TiTaAl6 (Cmmm, #65), +3% (010) biaxial strain / r2SCAN / DOS within ~0.2 eV of EF 0.327 states/eV per atom / strain energy 25.45 meV atom⁻¹ / mean in-plane stress σ∥ (positive = tensile) 8.173 GPa
CaPbTi2O6 (Pmm2) / SevenNet-l3i5 (machine-learned potential) / B0 66 GPa
MoNbSe2Te2 (P3m1, #156) / PET-OMat-S (machine-learned potential) (remark: doubtful: it includes the strain energy of another functional's geometry) / ΔHf -0.53 eV per atom
InAlGa2O6 (R3, #146), uniaxial strain ∥ [1-100]: +1% / PBE / CBM effective mass 0.23 mₑ